According to RPBE, tetragonal CdCuO2 in P4/mmm has a mean density of states in a window of roughly ±0.2 eV centred on EF of 0.195 states/eV per atom and an average Fermi velocity of 6.137 10⁵ m/s.

At the rev-vdW-DF2 level, Pt2SSeTe2 in Pm (-2% biaxial strain in the (001) plane) shows a mean density of states in a window of roughly ±0.2 eV centred on EF of 0.324 states/eV per atom, a strain energy of 6.921 meV per atom and a mean in-plane normal stress in the tension-positive convention of -2.460 GPa.

According to PBE, SbGa2N2As in I-4m2 has a mean density of states in a window of roughly ±0.2 eV centred on EF of 0.294 states/eV per atom.

At the LDA level, β-Mo2N (+3.6% biaxial strain in the (001) plane) shows a mean density of states in a window of roughly ±0.2 eV centred on EF of 0.667 states/eV per atom.

According to r2SCAN, ZnIn in Pm-3m has a mean density of states in a window of roughly ±0.2 eV centred on EF of 0.385 states/eV per atom, an average Fermi velocity of 16.53 10⁵ m/s, a c11 of 44.69 GPa, a c12 of 56.03 GPa and a c44 of -1.36 GPa.

According to PBEsol, tetragonal Al4Ba in I4/mmm (-1.5% uniaxial strain along [001]) has a mean density of states in a window of roughly ±0.2 eV centred on EF of 0.291 states/eV per atom, a strain energy of 1.573 meV per atom and a uniaxial stress (tension positive) of -1.404 GPa.

At the PBE level, rhombohedral Ge2PbSn in R3m shows a mean density of states in a window of roughly ±0.2 eV centred on EF of 0.124 states/eV per atom.

According to r2SCAN+rVV10, cubic CoLaO3 (at 5 GPa) has a mean density of states in a window of roughly ±0.2 eV centred on EF of 0.804 states/eV per atom and a spin polarization near the Fermi level of -80.76 %.

According to rev-vdW-DF2, hexagonal CrSe2Te2V in P-6m2 (-1.5% biaxial strain in the (0001) plane) has a mean density of states in a window of roughly ±0.2 eV centred on EF of 0.536 states/eV per atom, a spin polarization near the Fermi level of -19.40 %, a maximum site-projected spin moment of 0.730 Bohr magnetons, a strain energy of 4.090 meV per atom and a mean in-plane normal stress in the tension-positive convention of -1.947 GPa.

At the PBE level, Si2CGe in R3m (-0.75% uniaxial strain along [11-20]) shows a mean density of states in a window of roughly ±0.2 eV centred on EF of 0.218 states/eV per atom, a strain energy of 0.218 meV per atom and a uniaxial stress (tension positive) of -0.370 GPa.

According to r2SCAN+SOC, orthorhombic C2TaTi in Pmmn (+2.4% uniaxial strain along [100]) has a mean density of states in a window of roughly ±0.2 eV centred on EF of 0.286 states/eV per atom, a strain energy of 9.961 meV per atom and a uniaxial stress (tension positive) of 12.13 GPa.

According to r2SCAN, rhombohedral C2VZr in R-3m has a mean density of states in a window of roughly ±0.2 eV centred on EF of 0.436 states/eV per atom and an average Fermi velocity of 4.137 10⁵ m/s.